Task: estimate the DFT (PBEsol) result for a V_Ru^{×} center (next to 4 Al and 4 Ta) in TiTa2Ru6Al3 [P-3m1] (36-atom host supercell, chemical potentials taken from the elemental phases).
Answer: ΔEf 2.83 eV

Task: estimate the r2SCAN meta-GGA result for a (110)-oriented Ti2CrIr surface [Fm-3m] (4.3 Å thick).
Answer: density of states within about 0.2 eV of the Fermi energy 0.833 states/eV per atom, spin polarisation of the electronic states near the Fermi level -6.11 % and largest local spin magnetic moment μ_spin 3.599 μB

Task: estimate the HSE06 hybrid DFT result for a Ga_Zn center (next to 4 Te) in HgZn2STe2 [P3m1] (substitution level 1/8) (remark: doubtful).
Answer: computed widest band gap in the vicinity of the Fermi level 0.292 eV and computed energy gap between occupied and unoccupied states 0.000 eV

Task: estimate the r2SCAN+rVV10 result for V substituting for Ni in L10 NiFe [P4/mmm] (25% V) (remark: doubtful).
Answer: density of states within about 0.4 eV of the Fermi energy 0.712 states/eV per atom, spin polarisation of the electronic states near the Fermi level -60.91 %, total magnetic moment per cell 10.23 μB and largest local spin magnetic moment μ_spin 2.749 μB

Task: estimate the rVV10 result for a Na_Ag center in Ag2Al2S3Se [C2] (substitution level 1/8).
Answer: computed widest band gap in the vicinity of the Fermi level 1.701 eV and computed energy gap between occupied and unoccupied states 1.701 eV

Q: What does SevenNet-l3i5 (machine-learned potential) give for a neutral Pt-on-Ni antisite (site 1 of 2) in FePtPdNi [Amm2] (32-atom cell, from the pure elements)?
A: The ΔEf is -0.04 eV.

Q: What does r2SCAN+rVV10 give for Al substituting for P (site 1 of 5) in BeP2 [C2/c] (1 in 16)?
A: The total magnetic moment per cell is 0.071 μB and the largest local spin magnetic moment μ_spin is 0.010 μB.

Q: What does DFT (PBEsol) give for a Sc_Ti center in D019 Ti3In [P6_3/mmc] (substitution level 1/18)?
A: The density of states within about 0.4 eV of the Fermi energy is 1.288 states/eV per atom.

Q: What does r2SCAN meta-GGA give for a Cl_Se center (next to 1 Si and 1 Sn) in SnGe2SiSe8 [P2] (substitution level 1/16)?
A: The computed energy gap between occupied and unoccupied states is 0.516 eV.

Q: What does r2SCAN meta-GGA give for a (100)-oriented Sc5SbSe5 surface [C2/m] (17.3 Å thick)?
A: The computed energy band gap is 0.00 eV.

Q: What does BEEF-vdW give for Ba2Ru2AsP [Imma]?
A: The density of states within about 0.4 eV of the Fermi energy is 0.629 states/eV per atom.

Task: estimate the HSE06 hybrid DFT result for a (10-10)-oriented Mg2HfPt3 surface [P-3m1] (3.9 Å thick).
Answer: computed energy band gap 0.00 eV

Q: What does r2SCAN meta-GGA give for a neutral Pd-on-Au antisite (next to 4 Au and 8 Pd) in Pd3Au4 [Immm] (35-atom cell)?
A: The average outward displacement of the defect's nearest neighbors is -0.017 Å and the maximum host-atom displacement Δr_max is 0.035 Å.

Task: estimate the DFT-LDA result for SrCa2PdAl3Ge2 [Amm2].
Answer: density of states within about 0.4 eV of the Fermi energy 0.401 states/eV per atom and Ca3PdAl3Ge2–Sr3PdAl3Ge2 mixing energy (P-62m endmembers as reference) 6.236 meV atom⁻¹

Q: What does DFT (PBEsol) give for a F_i^{×} center in Li2MoOF5 [Cm] (27-atom supercell)?
A: The total magnetic moment per cell is 2 μB and the largest local spin magnetic moment μ_spin is 0.503 μB.

Q: What does DFT (PBEsol) give for Ti3Ni3PtBi4 [Cm]?
A: The volume per atom is 20.0 A^3/atom.

Q: What does HISS give for Sc6As2SeS [Pm]?
A: The density of states within about 0.4 eV of the Fermi energy is 0.416 states/eV per atom.

Task: estimate the HISS result for a Sn_Ga^{×} center (4-fold site) in La2Cu4Ga3Sn [P-4m2] (30-atom supercell).
Answer: density of states within about 0.4 eV of the Fermi energy 0.403 states/eV per atom

Q: What does DFT (PBEsol) give for V9W [P21/m]?
A: The lowest zone-center optical phonon frequency (negative if imaginary) is 88.01 1/cm.

Task: estimate the r2SCAN meta-GGA result for a (100)-oriented CaScPt2Al surface [I-4m2] (8.3 Å thick).
Answer: vacuum work function 3.40 eV

Q: What does HSE06 hybrid DFT give for a (10-10)-oriented Zr6GaBi2 surface [P-62m] (6.6 Å thick) (remark: doubtful: it includes the strain energy of another functional's geometry)?
A: The specific surface energy is 1.50 J m⁻².

Task: estimate the r2SCAN meta-GGA result for VCo2Ge [I4/mmm].
Answer: elastic tensor component C13 189.2 GPa, elastic tensor component C33 285.1 GPa, elastic tensor component C44 138.6 GPa, largest local spin magnetic moment μ_spin 1.198 μB, ν (Hill average) 0.320 and longitudinal sound speed in the polycrystalline material 6.312 km/s

Q: What does HSE06 hybrid DFT give for ordered In0.125Al0.875N [Cm]?
A: The computed widest band gap in the vicinity of the Fermi level is 4.529 eV and the computed energy gap between occupied and unoccupied states is 4.529 eV.

Task: estimate the r2SCAN meta-GGA result for Mg3La3IrPd2 [P-62m].
Answer: computed energy band gap 0.00 eV